Calculated properties

| Crystal | Space group | Case | Theory | Remark | Result |
|---|---|---|---|---|---|
| hexagonal ZrTi₆Sb₆ | P6/mmm | (101̄1) face, t_film = 8.6 Å | r²SCAN | - | surface energy 1.14 J/m² |
| Sn2Si4C3Ge3 | Pm | neutral Si vacancy (site 3 of 4), 24-atom cell | r²SCAN | - | mean outward shift of the defect site's first shell of neighbours -0.002 Å; largest shift of a host atom 2.179 Å |
| hexagonal Ti₄InSnC₂ | P6̄m2 | neutral missing Sn atom (V_Sn), 32-atom simulation cell | OFR2 | - | density of states within about 0.4 eV of the Fermi level 0.486 states/eV per atom |
| K2SrThSe4 | P2/m | - | HSE06 | - | theoretical widest gap near the Fermi level 2.805 eV; theoretical gap between filled and empty levels 2.805 eV |
| AgIn₅ | - | slab model of the (010) surface, ≈13 Å thick, In → Cd substitution at the outermost In sites | optB88-vdW | - | work function 4.17 eV |
| tetragonal Ca₂Cu₃InSn₄ | P4̄m2 | - | SG4 | - | density of states within about 0.4 eV of the Fermi level 0.260 states/eV per atom |
| monoclinic W₂Mo₃S₉Se | Cm | 2D form, thickness of 2 layers | HSE06+D3(BJ) | doubtful | electron affinity 3.95 eV |
| tetragonal Hf₃P | I4̄ | Ti substitutional on Hf (Ti_Hf) (14-fold site), doped with 4.17% titanium | HSE06 | - | density of states within about 0.4 eV of the Fermi level 0.449 states/eV per atom |
| V4PdAu3Ni16 | P-43m | - | PBEsol | - | energy of formation -0.09 eV per atom |
| cubic TiNiCo₆ | Fm3̄m | - | MACE-MPA-0 (machine-learned potential) | - | transverse speed of sound in a polycrystal 3.143 km/s; elastic Debye temperature 466.1 K |
| Zr2TiSe3Te3 | P3m1 | P substituting for Se (site 3 of 3), 1 in 12 | LDA | - | density of states within about 0.4 eV of the Fermi level 0.314 states/eV per atom |
| triclinic BaIrO₅ | P1̄ | Ni substitutional on Ir (Ni_Ir), 1-in-4 replacement | PBEsol | - | substitution energy 3.83 eV |
| monoclinic LaB₃O₆ | C2/c | H substitutional on O (H_O) (site 1 of 3), 1-in-36 replacement | PBEsol | - | theoretical widest gap near the Fermi level 2.664 eV; theoretical gap between filled and empty levels 1.079 eV |
| tetragonal WCu₄Al₃ | P4/mmm | - | HSEsol | - | density of states within about 0.2 eV of the Fermi level 0.147 states/eV per atom |
| tetragonal CoCu₂Al₂ | I4mm | - | HSE06 | - | net moment 0.30 μB per atom |
| monoclinic SrSnS₂ | P2₁/m | (100) face, t_film = 8.4 Å | HISS | - | electron affinity 2.84 eV |
| Cd4ZnS5 | I-4 | - | SevenNet-0 (machine-learned potential) | - | energy of formation -0.67 eV per atom |
| CdI2-type TiTe₂ | - | Ge substitutional on Te (Ge_Te), 1-in-18 replacement | r²SCAN | - | density of states within about 0.4 eV of the Fermi level 0.436 states/eV per atom |
| rhombohedral Ag₂Cu₄Al | R3m | (112̄0) face, t_film = 6.8 Å | r²SCAN+D3(BJ)-ATM | - | work function 4.26 eV |
| monoclinic Pd₃Zn₂O₈ | C2/m | (110) face, t_film = 10.0 Å | r²SCAN | - | theoretical smallest direct gap 0.490 eV |
| triclinic Au₂N₄TeSe | P1 | - | r²SCAN+rVV10 | doubtful: it includes the strain energy of another functional's geometry | energy of mixing from AuN2Te and AuN2Se in the P-1 structure 1.141 meV/atom |
| tetragonal ZrVRh₆ | P4/mmm | - | r²SCAN+SOC | - | density of states within about 0.4 eV of the Fermi level 0.731 states/eV per atom |
| trigonal Co₂NiAl₃ | P3m1 | (112̄0) face, t_film = 8.1 Å | HISS | - | net moment 0.61 μB per atom |
| LT-TiPtGe | - | Lu substitutional on Pt (Lu_Pt), doped with 12.5% lutetium | r²SCAN | doubtful: the cells may differ in a second way, such as a distortion that only some of them made, so their differences needn't come from the stated change | largest spin moment on one atom 1.241 μB |
| hexagonal LaIrGe | P6₃/mmc | - | mBEEF | doubtful: it includes the strain energy of another functional's geometry | energy of formation -0.88 eV per atom |
| orthorhombic MnFeAl₂ | Cmcm | - | PBEsol | - | density of states within about 0.2 eV of the Fermi level 0.885 states/eV per atom; spin polarisation near the Fermi level -74.31 %; shear modulus (Hill average) 71.06 GPa; Young's modulus (Hill average) 187.0 GPa; largest spin moment on one atom 2.080 μB; Poisson's ratio (Hill average) 0.316 |
| HfAgGe2 | P4/nmm | Al substituting for Ge (next to 4 Ge and 4 Hf), 1 in 16 | MACE-MPA-0 (machine-learned potential) | - | substitution energy 0.07 eV |
| Ge2Si7C | R3m | - | PBEsol | - | theoretical band gap 0.00 eV |
| triclinic InGaAl₃Sb₅ | P1 | - | evGW@r²SCAN | - | theoretical widest gap near the Fermi level 1.521 eV; theoretical gap between filled and empty levels 1.521 eV |
| tetragonal MgSc₃Fe₂ | P4/mmm | (110) face, t_film = 11.0 Å | LDA | doubtful: it includes the strain energy of another functional's geometry | surface energy 2.14 J/m² |
| triclinic CuAgAl₂STe₃ | P1 | - | PBEsol | - | longitudinal speed of sound in a polycrystal 4.154 km/s; transverse speed of sound in a polycrystal 2.082 km/s; elastic Debye temperature 235.3 K |
| MoO₂ | - | slab model of the (110) surface, ≈10 Å thick, O → Se substitution at the outermost O sites | HSE06 | - | density of states within about 0.2 eV of the Fermi level 0.347 states/eV per atom |